First-principles data

Task: estimate the HSE06-D3(BJ)//r2SCAN+rVV10 result for the reaction O-H* + HfCl4 → O-HfCl3* + HCl at a full inhibitor layer of pinacolborane (bound by HBpin + H* → BC6H12O2* + H2; 3.3 per nm²) on amorphous HfO2 with 6.7 OH per nm² (1.19 nm² cell) (remark: not checked against measurements; from a constrained structure, not a true saddle; one patch of a glass that a learned potential made; the true top may be higher).
Answer: ΔE‡ relative to the separated reactants 1.46 eV, activation barrier from the adsorbed state 1.97 eV and change in transition-state energy due to the inhibitor (inhibited − uninhibited, most favorable site on each) 3.22 eV